revPBE+D3(BJ) gives monoclinic InGaAlN₃ [#4] a mean electron effective mass of 0.20 m_e.

PBE+D3(BJ) predicts that monoclinic Ga₂Te₂S [#9] has a mean electron effective mass of 0.16 m_e.